First-principles data

a-InGaZnO4 (low density, 4.75 g/cc), O atom (bonded to 2 Ga and 1 Zn; 3.48 Å from the defect) at interstitial H (charge +1; as a hydroxyl; nearest metals Ga at 2.4 Å, Zn at 2.5 Å, Zn at 2.7 Å, Zn at 2.7 Å and Zn at 3.2 Å)
functional: r²SCAN
remark: such values missed their lab check; a learned potential made the glass
quadrupole coupling C_Q of ¹⁷O: 4.85 MHz
field-gradient asymmetry η: 0.44

LiNbO3 [R3c], LiNbO3-type, uniaxial strain perpendicular to (0001), lateral lattice parameters fixed
functional: r²SCAN
volume change (at 1.2% tensile strain): 1.2 %
volume change (at 3% tensile strain): 3.0 %
volume change (at 6% tensile strain): 6.0 %
volume change (at 9% tensile strain): 9.0 %

Hf0.5Zr0.5O2:Ca (Pca2₁, 3.12% cation-site substitution, 1.56% of O sites vacant for charge balance), zero stress, single Zr16Hf15CaO63 SQS cell, homogeneous polarization switching with polar and spacer layers interchanged
functional: HSE06 on r2SCAN+rVV10 geometries
remark: not checked against measurements; the band's highest image may be no saddle; may be too low, as this method's own top may lie elsewhere; another path to the same state is lower
switching barrier: 46.9 meV per formula unit

monoclinic HfO2 [P21/c], Al–vacancy complex (Al_Hf–V_O), charge +2, spin 1/2, on the O site with 3 Hf at a mean 2.08 Å, about C1 symmetry, nucleus: Hf with 7 O at 2.03 to 2.25 Å, 4.69 Å from the atom with the most spin
functional: HSE06
net spin on the atom (in its Voronoi cell): 0.002 electrons
net d spin on the atom (in its PAW sphere): 0.001 electrons

C2* → 2 C* on the Ir(211) surface
functional: optB88-vdW//rev-vdW-DF2
remark: not checked against measurements
reaction energy (each species adsorbed separately): 0.02 eV

gas-phase electron-impact dissociative ionization e + SiH2F → SiH2⁺ + F + 2e
functional: ωB97M-V//ωB97X-D3(BJ)
remark: not checked against measurements
thermochemical threshold energy at 0 K: 14.30 eV

clean (110) surface of molybdenum, MoCl5 adsorbed on a full inhibitor layer of imidazole (bound by imidazole → C3H3N2* + ½ H2; 5.9 per nm²), less one molecule per cell,, 1.54 nm² periodic slab, gas held at 10 Pa
functional: transition-state theory on rev-vdW-DF2//r2SCAN+rVV10
remark: not checked against measurements; each molecule is taken to wait as the bound ion; the adsorbed precursor is ionized, so this holds only at about one per cell; with estimated vibrations
log10 of the equilibrium fractional coverage by the intact molecule, ignoring reactions (400 °C): 0.0

gas-phase reaction SiH2Cl2 + (CH3)3CNH2 → SiH2ClNHC(CH3)3 + HCl
functional: ωB97X-D3(BJ)
reaction entropy at 298 K and 1 bar: -24.4 J/(mol K)
zero-point contribution to the reaction enthalpy: -10.3 kJ/mol

4-formula-unit SrTiO3 perovskite supercell with 1 Ce substituted for Ti, stress-free, space group P1, pseudocubic axes a ≤ b ≤ c
functional: PBEsol on r2SCAN+rVV10 geometries
remark: not checked against measurements
mean Born effective charge of Ti along a: 6.34 e
mean Born effective charge of Ti along b: 6.33 e
mean Born effective charge of Ti along c: 5.55 e
mean Born effective charge of O along a: -2.91 e
mean Born effective charge of O along b: -2.90 e
mean Born effective charge of O along c: -2.73 e

B20 CoSi [P213], Sn on Si's site
functional: PBEsol
remark: not checked against measurements
lowest principal value of the elastic dipole (positive if it expands the crystal): 12.9 eV
middle principal value of the elastic dipole (positive if it expands the crystal): 12.9 eV
highest principal value of the elastic dipole (positive if it expands the crystal): 17.4 eV

single Y atom on free-standing monolayer 1H-WS2 with a V_WS3 vacancy complex (one W and three neighbouring S, cut from the upper face)
functional: HSE06+rVV10 on r2SCAN+rVV10 geometries
remark: the same calculation in r2SCAN+rVV10 missed its lab check
binding energy (at its deepest site, against the free atom, positive if bound): 7.02 eV
energy relative to the free atom (at the transition state for passing through): -6.26 eV
energy relative to an adatom on the pristine sheet (at its deepest site): -5.18 eV
energy relative to an adatom on the pristine sheet (at the transition state for passing through): -4.42 eV

wurtzite Al0.67Sc0.33N with La on 8.33% of the cation sites, (0001) film at -2% biaxial strain, one quasi-random Al28Sc16La4N48 cell, uniform polarization reversal through the layered hexagonal structure
functional: r2SCAN+rVV10
remark: not checked against measurements
switching barrier: 432.7 meV per formula unit
energy of the reversed state relative to the start, with the dopants left in place: 12.1 meV per formula unit
spontaneous polarization (half the charge switched along c): 116.1 μC/cm²

Cu 5-mer on Si(111) with a complete CH3 termination of one CH3 on every top Si atom, lowest-energy structure found, unreacted with the surface
functional: PBEsol
remark: the same calculation in r2SCAN+rVV10 missed its lab check; an atom lies within the surface; may include a change of the surface itself; includes the cost of raising sunken adatoms to the surface; a cluster changed between flat and heaped in this method; the flat form may be barely stable, or a saddle
binding energy per atom against isolated adatoms (positive if bound): -0.53 eV
energy to detach one atom as an isolated adatom: -0.12 eV

an N dangling bond (backed by three Ga) near the interface of SiO2 on the polar faces of Al0.25Ga0.75N, 1.1 Å into the Al0.25Ga0.75N from interface 2, the N face, (000-1), of Al0.25Ga0.75N against SiO2, Fermi level at the VBM of Al0.25Ga0.75N, against H2 molecules
functional: HSE06
remark: one site in one model; the defect moves or rebonds away from this site; not converged with the cell's size; not checked against measurements
formation energy from the H-passivated site (charge +1): 0.69 eV

amorphous Al2O3 with 7.2 OH per nm², reaction [C2H3O2]* + Mo(MeCp)(CO)2(NO) → [C2H3O2]Mo(MeCp)(CO)(NO)* + CO (Mo(MeCp)(CO)2(NO) = dicarbonyl(methylcyclopentadienyl)(nitrosyl)molybdenum) at a full inhibitor layer of acetic acid (bound by AcOH + OH* → C2H3O2* + H2O; 5.4 per nm²), 1.11 nm² cell
functional: rev-vdW-DF2//r2SCAN+rVV10
remark: not checked against measurements; one patch of a glass that a learned potential made; the reference layer relaxed to a lower form; the slab has a lower form
reaction energy (from the separated reactants to the adsorbed products): 0.88 eV
reaction energy (from the separated reactants to the separated products): 0.93 eV

SiHI2 adsorbed on Si-terminated PtSi(011) (axes b < a < c) precovered with 3.8 CH2CHCH2 per nm², 1.58 nm² surface supercell
functional: rev-vdW-DF2
remark: this method missed its lab check on clean surfaces
formation energy (against HI(g), SiH4(g) and H2(g)): -2.17 eV
change in adsorption energy from the clean surface (positive if weaker): 0.47 eV

dissociation of an isolated SiH4 molecule into SiH3 and H⁻ upon capture of a free electron
functional: B2GP-PLYP-D3(BJ)//ωB97X-D3(BJ)
remark: not checked against measurements
thermochemical threshold energy at 0 K: 3.31 eV

elementary step C2H5* + O* → C2H4* + OH* on W(110)
functional: harmonic transition-state theory on rev-vdW-DF2
remark: this method missed its lab check on barriers
log10 of the forward rate constant in s⁻¹ (200 °C, per site at unit coverages): 0.7
log10 of the forward rate constant in s⁻¹ (300 °C, per site at unit coverages): 2.9
log10 of the forward rate constant in s⁻¹ (400 °C, per site at unit coverages): 4.4
log10 of the backward rate constant in s⁻¹ (300 °C, per site at unit coverages): 8.3

Cu [Fm-3m], 1/6[11-2](111) slip
functional: r²SCAN
slip vector length: 1.460 Å

reaction [Ru(H2O)6]²⁺ ⇌ [Ru(OH)(H2O)5]⁺ + H⁺ in aqueous solution
functional: r2SCAN-D4/SMD//B3LYP-D4 with no outer waters and a literature proton hydration energy
remark: the same calculation in ωB97M-V/SMD missed its lab check; the method's mean absolute error on like measurements is 4.0 log units
pKa at 25 °C: 9.1

wurtzite GaN, Ti interstitial (Ti_i), charge +2, spin 1, about C3v symmetry, nucleus: Ga with 4 N at 1.90 to 2.03 Å and 1 Ti at 2.65 Å, 2.65 Å from the atom with the most spin, mean of 3 alike
functional: HSE06
remark: the isotropic part lacks core polarization
principal ⁶⁹Ga hyperfine value (smallest in size): -18.8 MHz
principal ⁶⁹Ga hyperfine value (middle in size): -19.8 MHz
principal ⁶⁹Ga hyperfine value (largest in size): -22.1 MHz

polar orthorhombic (Pca21) ZrO2 with Ni on 9.38% of the cation sites and compensating vacancies on 4.69% of the O sites, stress-free, one quasi-random Zr29Ni3O61 cell, uniform polarization reversal through the tetragonal structure
functional: r²SCAN
remark: not checked against measurements; probably an upper bound
switching barrier: 21.7 meV per formula unit

loss of one H atom from adsorbed CH3NHC to the Al/Co-terminated CoAl(110) surface, leaving CH3NC* and H*
functional: rev-vdW-DF2
remark: this method missed its lab check
activation barrier from the adsorbed reactant: 1.36 eV

monoclinic ZrO2, Os atom occupying a Zr lattice site (Os_Zr), total spin moment of 0 μB in the -2 charge state and 1 μB in the -3 charge state, with a metastable structure in the -2 charge state
functional: HSE06
remark: a lower electronic state was found; one charge is never the lowest (negative U)
mass-weighted displacement ΔQ between the charge states (-2/-3): 2.37 amu^½ Å
largest displacement of an atom between the charge states (-2/-3): 0.13 Å